First-principles data

Q: What does DFT-PBEsol give for Zn4Cu3 (I4/mmm, No. 139) (under uniaxial strain of +3% in the [110] direction)?
A: The near-Fermi-level density of states (DOS, window half-width ≈ 0.2 eV) is 0.229 states/eV per atom and the uniaxial stress (tension positive) is 3.374 GPa.

Q: What does DFT-PBEsol give for Ge3Si4C3 (R3m, No. 160) (at 6 GPa)?
A: The near-Fermi-level density of states (DOS, window half-width ≈ 0.2 eV) is 0.193 states/eV per atom.

Q: What does DFT (r2SCAN) give for ZrTaNb (P3m1, No. 156)?
A: The near-Fermi-level density of states (DOS, window half-width ≈ 0.2 eV) is 1.328 states/eV per atom and the Fermi-surface average of v_F is 3.025 10⁵ m/s.

Task: estimate the hybrid DFT (HSE06) result for W3Ru4Ti (I4/mmm, No. 139).
Answer: near-Fermi-level density of states (DOS, window half-width ≈ 0.2 eV) 0.332 states/eV per atom, G_H 127.7 GPa, Hill-averaged Young's modulus 336.1 GPa, c11 452.9 GPa, c12 248.9 GPa and c13 214.2 GPa

Task: estimate the r²SCAN+rVV10 result for NbWMoS6 (Cm) (on the lattice of NbWMoSe6).
Answer: near-Fermi-level density of states (DOS, window half-width ≈ 0.2 eV) 0.243 states/eV per atom

Task: estimate the DFT (LDA) result for NiTe2 (P6_3/mmc, No. 194).
Answer: near-Fermi-level density of states (DOS, window half-width ≈ 0.2 eV) 0.549 states/eV per atom

Q: What does hybrid DFT (HSE06) give for La2Rh4NiAs3 (P-4m2, No. 115)?
A: The near-Fermi-level density of states (DOS, window half-width ≈ 0.2 eV) is 0.357 states/eV per atom.

Q: What does rSCAN give for SrIr2P2 (I4/mmm, No. 139) (under uniaxial strain of -1.5% in the [110] direction)?
A: The near-Fermi-level density of states (DOS, window half-width ≈ 0.2 eV) is 0.380 states/eV per atom.